ωB97M-V//r2SCAN+rVV10 run on F-covered monoclinic HfO2(-111), 18.3 F atoms/nm², reaction Hf(tfac)3* + F* → Hf vacancy + HfF(tfac)3(g) (tfac = trifluoroacetylacetonate) at a top Hf atom (originally bonded to 6 F; already out on the surface, 6.3 Å from its lattice site), surface: rebuilt, cell area: 1.31 nm² (remark: not checked against measurements; a state may be metastable; crowded by its periodic images; the surface has many rebuilt forms, and lower ones may exist; the surface is metastable, as it has a lower form) finished: desorption energy (E_des) of the etch product = 3.49 eV